compound	space group	theory	remark	result
3C-aluminium nitride	-	LDA	doubtful: it includes the strain energy of another functional's geometry	relative energy E_rel (reference: P63/mmc structure) -68.01 meV/atom
GaAlPSb	P3m1	MACE-MPA-0 (machine-learned potential)	-	formation energy from the elements -0.29 eV atom⁻¹
Ag5PS4Cl2	Amm2	LDA	-	conduction-band effective mass 0.23 m₀
ordered In₀.₅Ga₀.₅Sb	P3m1	LDA	-	formation energy from the elements -0.09 eV atom⁻¹